First-principles data

W, substitutional Mn (Mn(W))
functional: r2SCAN
local magnetic moment on the solute atom: 3.1 μ_B
change in total magnetic moment due to the defect: 3.2 μ_B

amorphous ZrO2, one Kr atom, at one cell's lowest site, centred 2.08 Å from the nearest atom of the undisturbed glass, closest contact Kr to O 2.70 Å
functional: rev-vdW-DF2 on r2SCAN+rVV10 geometries
remark: not checked against measurements; a learned potential made the glass
binding energy of the dissolved species in the host (free gas as zero, negative if bound): 2.03 eV

an isolated pair of neutral F and Pb atoms, lowest electronic state found, classical scattering by the repulsive part of the potential, by centre-of-mass energy
functional: scalar-relativistic CCSD(T)
remark: not checked against measurements
momentum transfer cross-section σmt at a collision energy of 100 eV: 3.52 Å²
momentum transfer cross-section σmt at a collision energy of 300 eV: 2.14 Å²
momentum transfer cross-section σmt at a collision energy of 1000 eV: 1.10 Å²
momentum transfer cross-section σmt at a collision energy of 3000 eV: 0.535 Å²

cuprite (Cu2O), Sn diffusing interstitially, path: the lowest for long-range travel, charge +2
functional: r2SCAN
remark: a rival form or path lies close; not checked against measurements
minimum eigenvalue of ΔPij = Pij(saddle) − ⟨Pij(ground state)⟩, averaged over orientations, P being the elastic dipole tensor (positive for expansion): -10.6 eV
intermediate principal value of the saddle-point elastic dipole tensor relative to the orientation-averaged ground state (positive = expansive): -9.6 eV
max. principal value of the migration dipole tensor, transition state minus orientational average of the ground state (> 0 for expansion): -2.9 eV

a-In–Ga–Zn–O with cation ratio In:Ga:Zn = 2:2:1, In atom (with a share of the trapped electrons; neighbours O at 2.14, 2.19, 2.25 and 2.64 Å; nearest metal Zn at 2.62 Å; 3.21 Å from the defect) at interstitial H (charge -1; as a hydroxyl; nearest metals In at 2.6 Å, In at 2.8 Å, In at 2.9 Å, Ga at 3.0 Å and In at 3.1 Å)
functional: r2SCAN
remark: not checked against measurements; a learned potential made the glass; the structure isn't a minimum in HSE06; metals trap two of the electrons, and in HSE06 such forms are almost never as stable as charge +1; includes a lasting rearrangement of the glass; without the cell's charged background, about 0.2 eV higher per unit of positive charge; with the core hole its sign may differ
initial-state In 1s core-level shift (CLS) from the mean In binding energy in the defect-free film: 0.25 eV
initial-state chemical shift of the In 1s XPS binding energy from the same atom's defect-free value: 0.22 eV

EtSH adsorbed on bare CoSi2(111), ending in a Si-Co-Si trilayer, coverage 0.91 per nm², intact
functional: rev-vdW-DF2
shortest bond from adsorbate S to surface Co: 2.25 Å

alpha-quartz SiO2, complex formed by Sn replacing Si and interstitial H (Sn(Si)–H(i)), charge 0, spin 1/2, about C1 symmetry, nucleus: O with 1 Si at 1.59 Å and 1 Sn at 1.94 Å, 1.94 Å from the atom with the most spin
functional: r2SCAN on HSE06 geometries
e²qQ/h for ¹⁷O: -4.95 MHz
Voronoi spin population of the atom: 0.113 electrons

alpha-Al2O3 [R-3c], F on O's site next to interstitial H, in its lowest form at each charge
functional: HSE06
remark: not checked against measurements
ΔV_rel (q = -2, EF = EV): 14.7 Å3
V_rel (q = -2, EF = CBM): -1.7 Å3
change in formation energy per unit tensile biaxial strain in the (001) plane for charge state -2 with the Fermi level at the valence band maximum: -677 meV/%
strain derivative of the defect formation energy for uniaxial stress along [100] (tensile strain positive), charge state -2, EF at the VBM, minimum over defect orientations: -337 meV/%
formation energy change per unit tensile strain under [100] uniaxial stress, highest value over orientations, q = -2, EF at the valence band maximum: -106 meV/%

scandium-doped wurtzite GaN (33.3% of cation sites), (0001) film at +2% biaxial strain, one quasi-random Ga32Sc16N48 cell
functional: r2SCAN+rVV10
remark: not checked against measurements
thickness-extensional coupling factor squared, k_t²: 19.8 %

clean Ru(0001) surface, reaction [C2H2O2]H* + RuO4 → [C2H2O2]ORuO2(OH)* at a full inhibitor layer of acetic acid (bound by AcOH → C2H3O2* + ½ H2; 7.6 per nm²), 1.57 nm² cell, gas at 10 Pa
functional: transition-state theory on optB88-vdW//r2SCAN+rVV10
remark: not checked against measurements; each molecule is taken to wait as the bound ion; from a constrained structure, not a true saddle; with estimated vibrations
lg(k_rev/s⁻¹), T = 250 °C: 1.5

Ge dangling bond (backed by two Si and one Ge) with added H near the interface of SiO2 on relaxed Si0.5Ge0.5(001), 0.5 Å into the Si0.5Ge0.5 from interface 2
functional: HISS
remark: one site in one model; a lower structure may be missing; the same calculation in HSE06 missed its lab check
passivation reaction energy relative to H2 molecules, with the Fermi level at Si0.5Ge0.5 midgap (negative if exothermic): -0.95 eV

non-crystalline Si2N2O, reaction Si-O + NH3 → Si-NH2 + H-O of one molecule with one Si-O bond, at one 1.61 Å bond picked as typical, with the attacked Si bonded to 3 O and 1 N, and the leaving O to 2 Si at an angle of 122° to the bond
functional: r2SCAN+rVV10
remark: barely checked against measurements; a learned potential made the glass; other bonds change too; probably about 0.2 eV too low, to judge by coupled cluster on molecules; includes the molecule's move from another atom, where it may react more easily; the attacked bond doesn't fully break
barrier height from the molecule's lowest-energy configuration adjacent to the bond: 2.79 eV

the reaction CH2NH2* → CH2NH* + H* on Si-terminated IrSi(011) (axes b < a < c)
functional: RPBE//rev-vdW-DF2
remark: not checked against measurements
ΔEr (each adsorbed species calculated separately): 0.17 eV

F_O in a-InGaZnO4 (cooling rate 270 K/ps), at an O site originally bonded to Zn at 1.89 Å, Zn at 1.95 Å, Zn at 2.10 Å, In at 2.17 Å
functional: DD-PBE0
remark: a learned potential made the glass; not checked against measurements; one site in one model; includes a lasting rearrangement of the glass
(+1/-1) level's depth below the conduction band minimum: 0.28 eV

first transition state in the aqueous cleavage of the Si-O bond of Si(CH3)2(OH)-OSi(OH)3 (a cluster model of a low-k organosilicate) by water, 3 further explicit waters, in pure water, associative path; at this point: Si-O forms and 2 H transfers
functional: ωB97M-V/SMD//B3LYP-D4
Wiberg bond index (WBI) for the Si-O bond to the departing group: 0.48
net atomic charge of the silicon centre from intrinsic atomic orbitals: 1.66 e
intrinsic atomic orbital (IAO) charge of the departing oxygen: -1.05 e
Wiberg bond index of the forming Si–O bond: 0.44

aqueous SiH(SiH3)2–F + H2O reaction (Si–F cleavage, cluster model of Si following a halogen etch), 3 further explicit waters, in pure water, associative path
functional: PBE0-D3(BJ)/SMD//B3LYP-D4
remark: this method missed its lab check
free energy of the pre-reaction complex with respect to the isolated reactants at 25 °C: 19.9 kJ/mol
ΔG(INT) vs. separated reactants (adduct, 25 °C): 63.2 kJ/mol
G_rel of the product complex (25 °C, reference: infinitely separated reactants): 19.2 kJ/mol

Mo(110) with one threefold-site O atom per two top-layer Mo atoms (2×1 periodicity), F atom (bonded to Mo; F-Mo 1.86 Å) of intact adsorbed MoF6, coverage 0.89 per nm²
functional: r2SCAN+rVV10
remark: partly dissociated, with a bond stretched by over 18%; at best metastable, as a reacted form is lower; a bond of the surface opens
height above the topmost non-hydrogen atom of the adsorbate-free surface: 3.3 Å

molecular O2 interstitial defect in amorphous InZnO (In/Zn = 1/5), mean over sites beside voids
functional: DD-PBE0
remark: a learned potential made the glass; not checked against measurements, and a related check on crystals missed; the sites that gave a value needn't be typical
(0/-2) level's depth below the conduction band minimum: 1.06 eV
(0/-1) level's depth below the conduction band minimum: 1.39 eV

MeSH adsorbed on bare β-Mo2N(001), coverage 0.69 per nm², reacted: split into CH3S (on Mo) and H (on Mo), 1 S-H bond opened
functional: r2SCAN+rVV10
remark: this method missed its lab check; the surface is metastable, as it has a lower form; other products may be lower
reactive adsorption energy E_ads vs. gas-phase adsorbate (more negative = stronger binding): -2.84 eV

MoBr4 + NH3 → MoH(NH2)Br4 (gas phase, oxidative addition)
functional: CCSD(T)//ωB97X-D3(BJ)
remark: the same calculation in ωB97M-V missed its lab check on transition metals' reaction enthalpies
enthalpy change from reactants to products at 298 K: 85.4 kJ/mol

amorphous Ga-Zn-O with Ga:Zn = 1:2, O atom (bonded to 3 Ga at 1.84 to 2.00 Å), defect-free, quenched sample 1
functional: r2SCAN
remark: such values missed their lab check; a learned potential made the glass
oxygen-17 quadrupolar coupling C_Q: 4.77 MHz
quadrupolar asymmetry parameter ηQ: 0.52

(2×1)-reconstructed Si(100) surface with each dimer atom capped by one F, C atom (in C7H5CoO2; bonded to O and Co) of reacted CoCp(CO)2 (inserted into a surface Si-Si bond), coverage 0.85 per nm²
functional: HSE06 ΔSCF on r2SCAN+rVV10 geometries
remark: not checked against measurements; other products may be lower; less sure, as electrons probably drifted into a level that the hole pulls down
core-level C 1s binding-energy shift (relative to C bonded to O and Co in gaseous CoCp(CO)2): -0.37 eV

interstitial F in a stack of amorphous SiO2 between W(110) electrodes with 1.8 more O per nm², 1.6 Å from the electrode's outer plane at interface 1, 8.8×10¹³ per cm²
functional: LAK
remark: one site in one model; unstable Bader basins
electrons donated by the defect to the electrode (Bader): -0.68
qB(F), the net Bader charge: -0.76 e

ZnO [P63mc], prismatic stacking fault on (11-20), with a shift of 1/2[1-101]
functional: HSE06 on r2SCAN geometries
remark: not checked against measurements
fault energy per unit area: 496 mJ/m²

the reaction CCHCH2CCCH2CH2CHO* → CCHCH2CCCH2CH2CO* + H* on Ir(211)
functional: r2SCAN+rVV10//rev-vdW-DF2
remark: the same calculation in rev-vdW-DF2 missed its lab check
activation energy (Ea) relative to the adsorbed reactant state: 0.35 eV

an isolated pair of neutral Cs and Pt atoms, lowest electronic state found, the interaction energy over the bare nuclei's repulsion
functional: scalar-relativistic r2SCAN
remark: not checked against measurements; lacks spin-orbit coupling, which matters here
V(r)/[Z₁Z₂e²/(4πε₀r)] at a separation of 1.2 Å: 0.00265
V(r)/[Z₁Z₂e²/(4πε₀r)] at a separation of 1.3 Å: 0.00182
V(r)/[Z₁Z₂e²/(4πε₀r)] at a separation of 1.4 Å: 0.00123
V(r)/[Z₁Z₂e²/(4πε₀r)] at a separation of 1.5 Å: 0.000819
V(r)/[Z₁Z₂e²/(4πε₀r)] at a separation of 1.6 Å: 0.000525
V(r)/[Z₁Z₂e²/(4πε₀r)] at a separation of 1.8 Å: 0.000171

W_Ga defect near the interface between amorphous Al2O3 and the amorphous InGaZnO4 beneath it, 2.4 Å into the amorphous InGaZnO4 from interface 1
functional: r2SCAN
remark: one site in one model; shallow levels aren't counted
equilibrium charge state over the entire bandgap of amorphous InGaZnO4: 3 e

a-In–Ga–Zn–O with cation ratio In:Ga:Zn = 3:1:2, O atom (bonded to 1 In, 1 Ga and 2 Zn; 2.66 Å from the defect) at interstitial H (charge +1; as a hydroxyl; nearest metals In at 2.6 Å, In at 2.6 Å, In at 2.7 Å, Ga at 2.8 Å and Ga at 2.9 Å)
functional: r2SCAN
remark: not checked against measurements; a learned potential made the glass; without the cell's charged background, about 0.2 eV higher per unit of positive charge; with the core hole its sign may differ
initial-state O 1s core-level shift (CLS) from the mean O binding energy in the defect-free film: 0.43 eV
initial-state chemical shift of the O 1s XPS binding energy from the same atom's defect-free value: -0.40 eV

two-atom system of uncharged Si and P in free space, lowest electronic state found, head-on collision, by centre-of-mass energy
functional: scalar-relativistic ωB97M-V
remark: not checked against measurements
distance of closest approach at 1 eV: 1.549 Å
distance of closest approach at 3 eV: 1.491 Å
distance of closest approach at 10 eV: 1.357 Å
distance of closest approach at 30 eV: 1.153 Å
distance of closest approach at 100 eV: 0.855 Å
distance of closest approach at 300 eV: 0.615 Å

Al2O3 on the Ga-terminated (001) face of GaAs, model's only O atom bonded to two Al in the amorphous Al2O3 in a stack
functional: PBEsol on HSE06 geometries
remark: atoms' shifts narrowly missed their lab check; one small model of the interface
initial-state O 1s chemical shift referenced to the mean peak position inside the amorphous Al2O3 layer: -1.79 eV

ScSi [Cmcm], (110) face, outer planes as cut: Sc/Sc/Si/Si at depths of 0.0/1.0/2.1/2.7 Å, axes: 4.0 × 9.9 × 3.7 Å
functional: optB88-vdW//rev-vdW-DF2
remark: not checked against measurements
surface energy σ (at mid-range chemical potentials): 2.4 J/m2

amorphous In-Ga-Zn oxide (In:Ga:Zn = 1:1:4), Zn atom (bonded to 4 O; 3.68 Å from the defect) at interstitial H (charge -1; as H on metal; nearest metals Zn at 1.7 Å, Zn at 1.7 Å, In at 2.8 Å, Ga at 3.0 Å and Zn at 3.4 Å)
functional: r2SCAN
remark: such values missed their lab check; a learned potential made the glass; usually not the lowest form at this charge
⁶⁷Zn quadrupolar coupling constant C_Q: -16.4 MHz
quadrupolar asymmetry parameter ηQ: 0.51